With PBEsol ΔSCF on r2SCAN+rVV10 geometries, we obtain for a surface Ru atom (bonded to 6 Al and 4 Ru, and to Cl of the adsorbate; 0.2 Å above the adsorbate-free surface's top heavy atom; one of 3 alike) beside intact adsorbed SnCl4 on clean RuAl(110) surface (coverage 1.00 per nm²) (remark: its lab check passed, but had no case like this; partly dissociated, with a bond stretched by over 18%; at best metastable, as a reacted form is lower) a Ru 3d5/2 core-level shift with respect to the substrate line of 0.17 eV.